Simulation summary

At the r2SCAN level, a (110) slab of AuPdCa₂ [Fm3̄m, No. 225] (film thickness 5.0 Å) shows a mean distance to the closest neighbouring atom of 2.855 Å, a distance between the top and bottom atomic planes of the slab of 2.776 Å and a min. internuclear distance of 2.829 Å.